Computed values

With r2SCAN+rVV10, we obtain for β-MnS a modulus of rigidity of 17 GPa and a Young's modulus E of 47 GPa.